Compound, Symmetry, Method, Specific surface energy [J/m²]
Sc2InC(10-10) slab, P63/mmc, r2SCAN+rVV10, 1.38